* Cu(001) on TaN-ended TaN(10−11) (tungsten carbide structure): r2SCAN+rVV10 work of separation 2.79 J/m², work of adhesion (at most twice the metal's surface energy) 2.79 J/m², contact angle 68 degrees, spacing 2.00 Å